crystal; space group; system; experimental value; theory; calculated VBM–CBM gap [eV]
Zn8SeTe7; P-4m2; -; -; evGW0@PBEsol; 2.08
RbTlCuAuI4; C2, #5; -1% [100] uniaxial strain; -; DFT-PBEsol; 2.19
WMoGeSi3; Amm2, #38; -; -; HSEsol; 0.00
LaScIn2O6; R-3, #148; +1.6% [11-20] uniaxial strain; -; rVV10; 2.63
RhClBr2; C2/m, #12; -; -; rVV10; 1.09
BeZnCd2SeTe3; Amm2, #38; -; -; DFT-HSE06; 1.63
post-perovskite calcium tin oxide; -; +2% [100] uniaxial strain; unstrained CaSnO3 (orthorhombic perovskite): band gap = 4.4 eV; r2SCAN0; 5.27
rock-salt magnesium telluride; -; -; MgTe (zincblende, F-43m): band gap = 3.4 eV (direct, low temperature); revM06; 2.50